formula & space group & system & theory & remark & ⁹¹Zr anisotropic hyperfine coupling constant b (A∥ = a + 2b) [MHz] \\
\hline
monoclinic zirconium dioxide & P2_1/c & zirconium-site scandium (Sc_Zr), charge 0, spin 1/2, about C1 symmetry, nucleus: Zr with 7 O at 2.05 to 2.26 Å, 2.26 Å from the atom with the most spin & DD-PBE0 on HSE06 geometries & a lower, rearranged state exists; the isotropic part lacks core polarization & 0.48 \\
ordered Hf0.5Zr0.5O2 & Pc & hafnium-site rhodium (Rh_Hf), polar orthorhombic phase, Hf and Zr in alternate (001) planes, charge -2, spin 1/2, about C1 symmetry, nucleus: Zr with 7 O at 1.96 to 2.29 Å, 3.49 Å from the atom with the most spin & DD-PBE0 on HSE06 geometries & hardly checked against measurements for such a metal; the isotropic part lacks core polarization & -0.44 \\